Sn2Si4C5Ge (#3), neutral antisite Ge on the Sn sublattice, 24-atom cell by HISS+SOC -> calculated widest band gap in the vicinity of the Fermi level 1.244 eV, calculated E_gap (HOMO-LUMO) 1.244 eV
Sc2Se (#62) by HSE12 -> mean density of states in a window of roughly ±0.4 eV centred on EF 0.533 states/eV per atom
ordered Ta0.75Nb0.25P (#25), neutral P monovacancy (site 2 of 4), 32-atom cell by PBEsol -> mean density of states in a window of roughly ±0.4 eV centred on EF 0.302 states/eV per atom
NbMoSe2Te2 (#187), Bi on the Te site, 1 in 8 by r2SCAN+rVV10 (remark: doubtful: the cells may differ in a second way, such as a distortion that only some of them made, so their differences needn't come from the stated change) -> mean density of states in a window of roughly ±0.4 eV centred on EF 0.558 states/eV per atom
Mg3PdAu (Cmcm), (110) surface, 9.0 Å film by r2SCAN -> surface energy γ 1.12 J m-2
NbWMo4 (#35) by r2SCAN -> average volume per atom 16.0 Å³ per atom
D019 MoCo3 (#194), Zr on the Co site, 1 in 18 by PET-OMat-S (machine-learned potential) -> substitution energy E_sub 1.53 eV
P (Amm2), neutral P vacancy (site 4 of 4), 24-atom cell by HSE06+D3(BJ) -> calculated widest band gap in the vicinity of the Fermi level 0.686 eV, calculated E_gap (HOMO-LUMO) 0.611 eV, total spin magnetic moment of the cell 1 μ_B, highest spin magnetic moment among all atomic sites 0.287 μ_B [lab value: undoped P (A17, Cmce): band gap = 0.3 eV]
MgTiAu4(110) surface (#123), 9.6 Å film by optB86b-vdW (remark: doubtful: it includes the strain energy of another functional's geometry) -> surface energy γ 1.26 J m-2
InNH5OF4 (P-1), neutral H vacancy (site 2 of 5), 24-atom cell, from the pure elements by SevenNet-0 (machine-learned potential) -> formation energy E_f 3.40 eV
BaGaGe (P63/mmc), Ca substituting for Ba (site 2 of 2), 1 in 12 by r2SCAN -> mean density of states in a window of roughly ±0.4 eV centred on EF 0.405 states/eV per atom
VMoN(100) surface (#129), 7.2 Å film by vdW-DF2 -> WF 4.42 eV
La2NiSn4 (#38) by PBEsol -> E_form -0.72 eV atom⁻¹
CoPt2Ni (#8), Au on the Ni site (site 3 of 3), 1 in 12 by BEEF-vdW -> mean density of states in a window of roughly ±0.4 eV centred on EF 1.241 states/eV per atom, spin polarization near the Fermi level -54.91 %, total spin magnetic moment of the cell 39.59 μ_B, highest spin magnetic moment among all atomic sites 1.953 μ_B
AlB2-type magnesium diboride, Be on the Mg site, 1 in 24 by optB86b-vdW (remark: doubtful: it includes the strain energy of another functional's geometry) -> substitution energy E_sub 1.20 eV
NbPd2, (110)-oriented film, about 9 Å thick, with Ti for the outermost Nb by PBEsol -> WF 4.59 eV